orthorhombic ordered Ta<sub>2.5</sub>Nb<sub>0.5</sub>CN<sub>2</sub> (space group Imm2, orthorhombic) was studied in GGA-PBEsol (remark: doubtful: it includes the strain energy of another functional's geometry), where its energy of mixing from Ta3CN2 and Nb3CN2 in the Amm2 structure equals -6.124 meV/atom.